## monoclinic La<sub>3</sub>Au<sub>4</sub>Zn<sub>7</sub> (C2/m, #12)
r2SCAN results
CIELAB lightness L*: 84
a*: -2
b* coordinate in CIELAB colour space: 5
CIELAB chroma: 6

## Ag3Zn4 (P63/m)
r2SCAN results
CIELAB lightness L*: 86
a*: 11
b* coordinate in CIELAB colour space: 6
CIELAB chroma: 13

## V2Mo6Al (C2/m)
r2SCAN results
CIELAB lightness L*: 82
a*: 1
b* coordinate in CIELAB colour space: 2
CIELAB chroma: 2

## Sc2RhIn (P4/mmm)
r2SCAN results
CIELAB lightness L*: 74
a*: -1
b* coordinate in CIELAB colour space: 4
CIELAB chroma: 5

## monoclinic CaAu<sub>3</sub>Si<sub>2</sub> (C2/m, #12)
r2SCAN results
CIELAB lightness L*: 78
a*: 1
b* coordinate in CIELAB colour space: 5
CIELAB chroma: 5

## tetragonal YSc<sub>4</sub>Ga<sub>5</sub> (P4/mmm, #123)
r2SCAN results
CIELAB lightness L*: 81
a*: 1
b* coordinate in CIELAB colour space: 0.00
CIELAB chroma: 1

## monoclinic Ca<sub>3</sub>Ag<sub>2</sub>Zn<sub>4</sub> (C2/m, #12)
r2SCAN results
CIELAB lightness L*: 86
a*: 2
b* coordinate in CIELAB colour space: -4
CIELAB chroma: 4

## cubic NbCr (Pm-3m, #221)
r2SCAN results
CIELAB lightness L*: 81
a*: -1
b* coordinate in CIELAB colour space: -1
CIELAB chroma: 2

## tetragonal BaCa<sub>4</sub>Mg (P4/mmm, #123)
r2SCAN results
CIELAB lightness L*: 83
a*: 5
b* coordinate in CIELAB colour space: 7
CIELAB chroma: 8

## Zr3BP (Cmcm)
r2SCAN results
CIELAB lightness L*: 75
a*: 1
b* coordinate in CIELAB colour space: 4
CIELAB chroma: 4

## trigonal BaSrNi<sub>3</sub> (P3m1, #156)
r²SCAN+rVV10 results
CIELAB lightness L*: 74
a*: 2
b* coordinate in CIELAB colour space: 0.00
CIELAB chroma: 2

## tetragonal ordered LaIr<sub>2</sub>In<sub>0.5</sub>Ga<sub>1.5</sub> (P-4m2, #115)
r2SCAN results
CIELAB lightness L*: 79
a*: 0.00
b* coordinate in CIELAB colour space: 0.00
CIELAB chroma: 0.00